Calculated properties

LAK gives PbTiF₆ [Fm3̄m, no. 225] (under uniaxial strain of -3% in the [001] direction) a theoretical smallest direct gap of 4.214 eV.

HISS gives VNi6Bi [P4/mmm] a theoretical band gap of 0.0 eV.

r2SCAN+rVV10 predicts that CuInGe₂O₆ [R3, no. 146] has a volume of 10 Å³/atom.

HSE06 hybrid DFT predicts that SrPdAgGe2 [F222] has a density of states within about 0.4 eV of the Fermi level of 0.355 states/eV per atom.